Simulation summary

r2SCAN gives Co2HfIn [Fm-3m] an average volume of cobalt atoms by Bader partitioning of 15.1 Å³, an average volume of hafnium atoms by Bader partitioning of 13.7 Å³ and an average volume of indium atoms by Bader partitioning of 17.1 Å³. r2SCAN gives RbTaTeO6 [P-31c] an average volume of rubidium atoms by Bader partitioning of 27.4 Å³, an average volume of tantalum atoms by Bader partitioning of 9.3 Å³, an average volume of tellurium atoms by Bader partitioning of 8.7 Å³ and an average volume of oxygen atoms by Bader partitioning of 16.6 Å³. r²SCAN+rVV10 predicts that CsAlTe3 [P2_1/c] has an average volume of cesium atoms by Bader partitioning of 41.8 Å³, an average volume of aluminum atoms by Bader partitioning of 7.9 Å³ and an average volume of tellurium atoms by Bader partitioning of 48.9 Å³. r2SCAN gives Cu3Sb(PO4)4 [Pm] an average volume of copper atoms by Bader partitioning of 8.9 Å³, an average volume of antimony atoms by Bader partitioning of 9.3 Å³, an average volume of phosphorus atoms by Bader partitioning of 2.8 Å³ and an average volume of oxygen atoms by Bader partitioning of 14.0 Å³. r²SCAN+rVV10 predicts that ordered In1.5Ga0.5Bi [Pmc2_1] has an average volume of indium atoms by Bader partitioning of 25.7 Å³, an average volume of gallium atoms by Bader partitioning of 23.2 Å³ and an average volume of bismuth atoms by Bader partitioning of 32.6 Å³. r²SCAN+rVV10 gives K2GdCl5 [Pnma] an average volume of potassium atoms by Bader partitioning of 20.0 Å³, an average volume of gadolinium atoms by Bader partitioning of 16.1 Å³ and an average volume of chlorine atoms by Bader partitioning of 30.7 Å³. r²SCAN+rVV10 predicts that CsLiPaSe3 [Cmcm] has an average volume of cesium atoms by Bader partitioning of 38.0 Å³, an average volume of lithium atoms by Bader partitioning of 3.6 Å³, an average volume of protactinium atoms by Bader partitioning of 21.6 Å³ and an average volume of selenium atoms by Bader partitioning of 39.5 Å³. r2SCAN predicts that CaNiAl3 [Pnma] has an average volume of calcium atoms by Bader partitioning of 14.3 Å³, an average volume of nickel atoms by Bader partitioning of 29.2 Å³ and an average volume of aluminum atoms by Bader partitioning of 15.2 Å³. r2SCAN gives SrBiO3 [R3] an average volume of strontium atoms by Bader partitioning of 17.5 Å³, an average volume of bismuth atoms by Bader partitioning of 16.4 Å³ and an average volume of oxygen atoms by Bader partitioning of 16.1 Å³. r²SCAN+U predicts that Ba6Mn5O15 [R32] has an average volume of barium atoms by Bader partitioning of 23.0 Å³, an average volume of manganese atoms by Bader partitioning of 7.7 Å³ and an average volume of oxygen atoms by Bader partitioning of 13.4 Å³. r2SCAN predicts that Ca2Au3Ga4Bi [P-4m2] has an average volume of calcium atoms by Bader partitioning of 15.2 Å³, an average volume of gold atoms by Bader partitioning of 28.5 Å³, an average volume of gallium atoms by Bader partitioning of 18.4 Å³ and an average volume of bismuth atoms by Bader partitioning of 28.2 Å³. r2SCAN predicts that Y4NiGa3 [Pmm2] has an average volume of yttrium atoms by Bader partitioning of 17.9 Å³, an average volume of nickel atoms by Bader partitioning of 26.0 Å³ and an average volume of gallium atoms by Bader partitioning of 28.7 Å³. r²SCAN+rVV10 predicts that In5BrCl4 [I4/m] has an average volume of indium atoms by Bader partitioning of 30.8 Å³, an average volume of bromine atoms by Bader partitioning of 38.5 Å³ and an average volume of chlorine atoms by Bader partitioning of 31.6 Å³. r2SCAN predicts that Ni8Si [I4/mmm] has an average volume of nickel atoms by Bader partitioning of 10.5 Å³ and an average volume of silicon atoms by Bader partitioning of 10.6 Å³. r2SCAN predicts that CaCuSbSe3 [P2_1/m] has an average volume of calcium atoms by Bader partitioning of 14.4 Å³, an average volume of copper atoms by Bader partitioning of 13.7 Å³, an average volume of antimony atoms by Bader partitioning of 21.4 Å³ and an average volume of selenium atoms by Bader partitioning of 32.1 Å³. r2SCAN predicts that Zr2FeIr3 [R-3m] has an average volume of zirconium atoms by Bader partitioning of 13.4 Å³, an average volume of iron atoms by Bader partitioning of 11.1 Å³ and an average volume of iridium atoms by Bader partitioning of 20.0 Å³. r²SCAN+rVV10 predicts that CoSCl [Pmmn] has an average volume of cobalt atoms by Bader partitioning of 9.0 Å³, an average volume of sulfur atoms by Bader partitioning of 18.1 Å³ and an average volume of chlorine atoms by Bader partitioning of 25.8 Å³. r²SCAN+rVV10 gives C13H18BF4NO2 [P21] an average volume of carbon atoms by Bader partitioning of 9.3 Å³, an average volume of hydrogen atoms by Bader partitioning of 5.9 Å³, an average volume of boron atoms by Bader partitioning of 1.0 Å³, an average volume of oxygen atoms by Bader partitioning of 15.6 Å³, an average volume of nitrogen atoms by Bader partitioning of 11.7 Å³ and an average volume of fluorine atoms by Bader partitioning of 15.6 Å³. r2SCAN gives MnIrGa [Pnma] an average volume of manganese atoms by Bader partitioning of 10.7 Å³, an average volume of iridium atoms by Bader partitioning of 20.1 Å³ and an average volume of gallium atoms by Bader partitioning of 11.6 Å³. r2SCAN gives Mg2Rh5PtB2 [P4/mbm] an average volume of magnesium atoms by Bader partitioning of 5.5 Å³, an average volume of rhodium atoms by Bader partitioning of 17.9 Å³, an average volume of platinum atoms by Bader partitioning of 17.7 Å³ and an average volume of boron atoms by Bader partitioning of 7.0 Å³. r2SCAN predicts that CsScSn2F8 [P-1] has an average volume of cesium atoms by Bader partitioning of 36.1 Å³, an average volume of scandium atoms by Bader partitioning of 8.2 Å³, an average volume of tin atoms by Bader partitioning of 24.8 Å³ and an average volume of fluorine atoms by Bader partitioning of 16.5 Å³. r²SCAN+U predicts that BiCoPa2O8 [I-4] has an average volume of bismuth atoms by Bader partitioning of 16.3 Å³, an average volume of cobalt atoms by Bader partitioning of 9.0 Å³, an average volume of protactinium atoms by Bader partitioning of 15.0 Å³ and an average volume of oxygen atoms by Bader partitioning of 12.7 Å³. r²SCAN+rVV10 predicts that C16H23N3O5 [P1] has an average volume of carbon atoms by Bader partitioning of 8.6 Å³, an average volume of hydrogen atoms by Bader partitioning of 6.0 Å³, an average volume of oxygen atoms by Bader partitioning of 15.8 Å³ and an average volume of nitrogen atoms by Bader partitioning of 13.6 Å³. r²SCAN+rVV10 predicts that Be(BH4)2 [C2/c] has an average volume of beryllium atoms by Bader partitioning of 1.8 Å³, an average volume of boron atoms by Bader partitioning of 3.6 Å³ and an average volume of hydrogen atoms by Bader partitioning of 9.5 Å³.